Calculated properties

Calculations on orthorhombic HgO with rev-vdW-DF2 yield a lowest optical phonon at the zone centre (negative if imaginary) of 36.06 cm⁻¹.